Computed values

With Boltzmann equation in PET-MAD, on a structure that the potential relaxed and DFT didn't, we obtain for CaFe2O4-type CaCo2O4 (temperature: 300, grain: 20) an average lattice thermal conductivity at 300 K for a grain size of 20 nm (BTE, machine-learning potential) of 9.03 W/m·K.